Calculated properties

compound & symmetry & theory & colour CIELAB (L*) & colour CIELAB (a*) & colour CIELAB (b*) & colour CIELAB (C*) \\
\hline
tetragonal B$_{2}$CoIrSc & #119 & DFT (r2SCAN) & 77 & -2 & 3 & 4 \\
tetragonal Bi$_{2}$Hf$_{4}$Ir & #140 & DFT (r2SCAN) & 75 & -1 & 5 & 5 \\
monoclinic S$_{3}$Zr$_{2}$ & #11 & DFT (r2SCAN) & 50 & 20 & -11 & 22 \\
hexagonal In$_{3}$Ni$_{2}$PtY$_{3}$ & #189 & DFT (r2SCAN) & 77 & -3 & -2 & 4 \\